Computed values

Within PBE+U, CrFeNb2O8 (chromium iron niobium oxide) (Imm2) is found to have an a of 6.711 angstrom, a b of 6.715 angstrom and a lattice parameter c of 6.136 angstrom.
Experimentally, GeO2 (P3221) has a band gap of 6.6 eV (hexagonal, quartz type). Within PBE, alpha-quartz GeO2 (P3221) is found to have a theoretical VBM–CBM gap of 3.10 eV.
GeSi2O6 (C222) was studied in HSE06, where its theoretical VBM–CBM gap equals 6.19 eV.
Within PBEsol, AgCu3O2 (silver copper oxide) (R-3m) is found to have a C13 of 84.84 GPa, a C33 of 109.1 GPa, a C44 of 6.13 GPa, a Poisson's ratio (Hill) of 0.443, a speed of sound (longitudinal, polycrystalline) of 3.942 km s⁻¹ and a polycrystalline shear wave velocity of 1.264 km s⁻¹.
Within r²SCAN, a sheet of NbWTe4 (remark: doubtful: the average over energy may be far from the value at the Fermi level itself, and can even change the other way) is found to have a N(E) within ~0.2 eV of EF of 0.584 states/eV per atom.
Within HSE06@PBE, ZnSnS2 (zinc tin sulfide) (P-6m2) is found to have a theoretical direct gap Eg,dir of 1.301 eV.
Within PBEsol, InGa4AlAs6 (P3m1) (-1.5% uniaxial strain along [0001]) is found to have a V/N of 23.4 Å^3/atom.
Measurements on unstrained NbC (Fm-3m) find a zone-centre TO phonon of 17 THz, or 567 cm⁻¹ (zone-centre optical mode, TO and LO not distinguished). rock-salt niobium(IV) carbide ((001) biaxial strain, ε∥ = +2.25%, ε⊥ = 0) was studied in MEAM (force field) (remark: without LO-TO splitting), where its highest optical phonon frequency at Γ equals 543 cm^-1.